First-principles data

According to r2SCAN, He trapped at a vacancy of W in WC (P-6m2) (He next to 6 C and 8 W) has a partial charge on helium from Bader analysis of -0.10 e and a He Bader volume of 5.0 Å^3.
At the r2SCAN level, the helium interstitial (He_i) in AlNi (Pm-3m) (energetically preferred site, He with 1 Ni and 1 Al neighbors) shows a partial charge on helium from Bader analysis of -0.18 e and a He Bader volume of 4.0 Å^3.